{"compound": "Ba2AsBr", "space_group": "R-3m", "method": "r2SCAN+rVV10 shifted to the HSE06 gap", "refractive index at 589 nm (across c)": 2.74, "refractive index at 589 nm (along c)": 2.72}
{"compound": "monoclinic KHoBeF6", "space_group": "P21/m", "method": "r2SCAN shifted to the HSE06 gap", "refractive index at 589 nm (at 55° from a)": 1.44, "refractive index at 589 nm (at 32° from c)": 1.45, "refractive index at 589 nm (along b)": 1.46}